SCAN predicts that MnBeSe2 (P-4m2) (remark: doubtful: it includes the strain energy of another functional's geometry) has an energy of mixing from BeSe and MnSe in the F-43m structure of 45.72 meV/atom.